## zinc blende aluminum monophosphide, substitutional O impurity at the P site (O(P)), charge state -1, off-center O, free-carrier scattering neglected, defect concentration 1×10²⁰ cm⁻³
PBEsol (partly with r²SCAN force constants) + T-matrix and Boltzmann transport results
remark: the same calculation in r2SCAN missed its lab check on dopants that give free carriers; the defect's scattering is probably a little low
mean phonon-defect scattering rate from the force-constant change alone (1 THz): 0.27 ns⁻¹
mean phonon-defect scattering rate from the force-constant change alone (1.5 THz): 1.8 ns⁻¹
mean phonon-defect scattering rate from the force-constant change alone (2 THz): 9.2 ns⁻¹
mean phonon-defect scattering rate from the force-constant change alone (3 THz): 90 ns⁻¹
mean phonon-defect scattering rate from the force-constant change alone (4 THz): 110 ns⁻¹
mean phonon-defect scattering rate from the force-constant change alone (6 THz): 160 ns⁻¹

## Ta/N co-substituted polar orthorhombic Hf0.5Zr0.5O2, Ta at 3.12% of the cation sublattice and N at 1.56% of the anion sublattice, zero external stress, one special quasi-random Zr16Hf15TaO63N cell, domain-wall-free switching with interchange of the spacer and polar layers
r²SCAN+rVV10 results
remark: not checked against measurements; another path to the same state is lower
switching barrier: 94.3 meV per formula unit